Task: estimate the DFT (r2SCAN) result for the C11b MoSi2(110) / about 10 Å of melt-quenched TiN / C11b MoSi2(110) junction (minimum-energy sample out of 3 small ones, bottom layer first, close-packed directions ∥) (remark: a learned potential made the glass).
Answer: net Bader charge on the lower MoSi₂ per unit interface area -0.1 e/nm², areal Bader charge density of the TiN 1.9 e/nm² and net Bader charge per unit area on the top MoSi₂ -1.7 e/nm²